RhIr (No. 227)
functional: r²SCAN
average volume per atom: 14.0 Å3/atom

Zr5Si3B (No. 193)
functional: a learned potential, at 300 K with vibrations, on a structure that the potential relaxed and DFT didn't
volume at 300 K from a machine-learned potential including vibrational effects: 17.32 Å3/atom